Computed values

Task: estimate the rev-vdW-DF2//r²SCAN+rVV10 result for initially bare (-111)-oriented monoclinic HfO2 with 10.7 × 10¹⁴ S atoms/cm² incorporated in place of O (in-plane supercell area: 1.31 nm2) (remark: a rebuilt layer, which a real surface needn't reach).
Answer: shift of the vacuum level from the unmodified surface, relative to the potential deep in the slab 1.04 eV

Q: What does HSE06//r²SCAN+rVV10 give for initially bare AlN(10-10), after adsorbing 3.2 HF per nm² (0.93 nm² cell)?
A: The shift of the vacuum level from the unmodified surface, relative to the potential deep in the slab is 1.34 eV.

Task: estimate the HSE06//r²SCAN+rVV10 result for fluorinated monoclinic ZrO2(-111) (restructured, F-bearing) after a surface uptake of 4.5 HF nm⁻² (in-plane supercell area: 1.33 nm2) (remark: a rebuilt layer, which a real surface needn't reach).
Answer: shift of the vacuum level from the unmodified surface, relative to the potential deep in the slab -0.30 eV

Q: What does HSE06//r²SCAN+rVV10 give for β-Si3N4(0001) (initially 6.0 F/nm² + 6.0 NH/nm²) after 2.7 (N → 3 F) exchanges per nm² (in-plane supercell area: 1.50 nm2) (remark: a rebuilt layer, which a real surface needn't reach; this coverage is unstable against its neighbours, or a lower structure was missed)?
A: The shift of the vacuum level from the unmodified surface, relative to the potential deep in the slab is 0.77 eV.

Q: What does r²SCAN+rVV10 give for structurally rearranged OH-functionalized amorphous InGaZnO4 that has adsorbed 6.9 HCl molecules per square nanometer (in-plane supercell area: 1.16 nm2) (remark: a rebuilt layer, which a real surface needn't reach; one patch of a glass that a learned potential made)?
A: The shift of the vacuum level from the unmodified surface, relative to the potential deep in the slab is 2.00 eV.

Task: estimate the rev-vdW-DF2//r²SCAN+rVV10 result for initially bare InP(110), after adsorbing 8.2 Cl per nm² (1.47 nm² cell) (remark: a rebuilt layer, which a real surface needn't reach; r2SCAN+rVV10 missed its lab check on level shifts).
Answer: shift of the vacuum level from the unmodified surface, relative to the potential deep in the slab 1.53 eV

Task: estimate the RPBE//r²SCAN+rVV10 result for an initially bare wurtzite ZnO(10-10) slab with 6.0 adsorbed HCl per nm² (in-plane supercell area: 1.34 nm2).
Answer: shift of the vacuum level from the unmodified surface, relative to the potential deep in the slab 1.44 eV

Task: estimate the RPBE//r²SCAN+rVV10 result for Cl-adsorbed Si(100) (θ = 5.1 Cl/nm², clean starting surface: p(2×2), buckled dimers) (in-plane supercell area: 1.18 nm2) (remark: r2SCAN+rVV10 missed its lab check on level shifts).
Answer: shift of the vacuum level from the unmodified surface, relative to the potential deep in the slab 0.58 eV

Q: What does r²SCAN+rVV10 give for GaN(10-10), starting from the clean surface, with 2.0 N per nm² each exchanged for 3 Cl (in-plane supercell area: 0.99 nm2)?
A: The shift of the vacuum level from the unmodified surface, relative to the potential deep in the slab is 1.96 eV.

Q: What does rev-vdW-DF2//r²SCAN+rVV10 give for a rearranged form of α-cristobalite SiO2(101) with NH2, after replacing 0.6 NH2 per nm² by Cl (in-plane supercell area: 1.63 nm2) (remark: the surface is metastable, as it has a lower form)?
A: The shift of the vacuum level from the unmodified surface, relative to the potential deep in the slab is 0.27 eV.

Q: What does HSE06//r²SCAN+rVV10 give for Cl-terminated Si0.5Ge0.5(100)-(2×1) (one Cl per dimer atom) after adsorption of 13.1 O atoms/nm² (in-plane supercell area: 1.23 nm2) (remark: a rebuilt layer, which a real surface needn't reach; one random arrangement of the alloy; r2SCAN+rVV10 missed its lab check on level shifts)?
A: The shift of the vacuum level from the unmodified surface, relative to the potential deep in the slab is -0.73 eV.

Task: estimate the RPBE//r²SCAN+rVV10 result for a MoS2 nanosheet one layer thick, carrying 11.5 H adatoms per square nanometre (in-plane supercell area: 1.40 nm2) (remark: a rebuilt layer, which a real surface needn't reach).
Answer: shift of the vacuum level from the unmodified surface, relative to the potential deep in the slab -0.38 eV

Task: estimate the RPBE//r²SCAN+rVV10 result for HCl-adsorbed MgO(100) (surface density 5.7 HCl nm⁻², no preadsorbed species) (in-plane supercell area: 1.41 nm2) (remark: a rebuilt layer, which a real surface needn't reach).
Answer: shift of the vacuum level from the unmodified surface, relative to the potential deep in the slab 2.53 eV

Task: estimate the rev-vdW-DF2//r²SCAN+rVV10 result for HF-treated amorphous Al2O3 (bare before treatment, 7.2 HF/nm² adsorbed) (in-plane supercell area: 1.11 nm2) (remark: a rebuilt layer, which a real surface needn't reach; one patch of a glass that a learned potential made).
Answer: shift of the vacuum level from the unmodified surface, relative to the potential deep in the slab 0.51 eV

Q: What does HSE06//r²SCAN+rVV10 give for In2O3(111) (bixbyite, initially clean) + 10.1 H(ads) per nm² (in-plane supercell area: 1.78 nm2) (remark: a rebuilt layer, which a real surface needn't reach; electrons probably enter the slab's conduction band, so it's sensitive to the cell and method)?
A: The shift of the vacuum level from the unmodified surface, relative to the potential deep in the slab is -1.15 eV.

Task: estimate the RPBE//r²SCAN+rVV10 result for the clean (110) surface of rutile-phase TiO2 following HF adsorption to a coverage of 0.9 molecules/nm² (in-plane supercell area: 1.15 nm2) (remark: sensitive to the slab's thickness).
Answer: shift of the vacuum level from the unmodified surface, relative to the potential deep in the slab 0.02 eV

Task: estimate the rev-vdW-DF2//r²SCAN+rVV10 result for the clean (110) surface of rutile-phase SnO2 following HCl adsorption to a coverage of 2.3 molecules/nm² (in-plane supercell area: 1.29 nm2) (remark: sensitive to the slab's thickness).
Answer: shift of the vacuum level from the unmodified surface, relative to the potential deep in the slab 0.03 eV

Q: What does RPBE//r²SCAN+rVV10 give for a rearranged bare (010)-oriented beta-Ga2O3 surface after adsorbing 20.4 × 10¹⁴ H atoms/cm² (in-plane supercell area: 1.37 nm2) (remark: a rebuilt layer, which a real surface needn't reach)?
A: The shift of the vacuum level from the unmodified surface, relative to the potential deep in the slab is -1.24 eV.